{"formula": "SrRh₂B₂ (010) surface", "sg": "No. 70", "case": "7.0 Å thick film", "xc": "HSE06", "remark": "doubtful: it includes the strain energy of another functional's geometry", "surface energy per unit area [J m⁻²]": 1.65}
{"formula": "CrRh₂ (010) surface", "sg": "No. 63", "case": "13.7 Å thick film", "xc": "SevenNet-0 (machine-learned potential)", "surface energy per unit area [J m⁻²]": 2.24}
{"formula": "WTiSiC₃ (112̄0) surface", "sg": "No. 156", "case": "9.5 Å thick film", "xc": "PBEsol", "surface energy per unit area [J m⁻²]": 2.06}
{"formula": "Cd2ZnS2Te", "sg": "Imm2", "case": "(010) surface, 8.4 Å film", "xc": "LDA", "remark": "doubtful: it includes the strain energy of another functional's geometry", "surface energy per unit area [J m⁻²]": 0.53}
{"formula": "SnTe₃ (101) surface", "sg": "No. 129", "case": "8.3 Å thick film", "xc": "PET-OMAD-S (machine-learned potential)", "surface energy per unit area [J m⁻²]": 0.32}
{"formula": "Ta₂WCu (110) surface", "sg": "No. 123", "case": "9.2 Å thick film", "xc": "r2SCAN", "surface energy per unit area [J m⁻²]": 2.63}
{"formula": "CdHg₄SSe₄ (100) surface", "sg": "No. 44", "case": "8.6 Å thick film", "xc": "PBEsol", "surface energy per unit area [J m⁻²]": 0.22}
{"formula": "MgYAl", "sg": "P63/mmc", "case": "(10-10) surface, 8.7 Å film", "xc": "r2SCAN+SOC", "remark": "doubtful: it includes the strain energy of another functional's geometry", "surface energy per unit area [J m⁻²]": 1.48}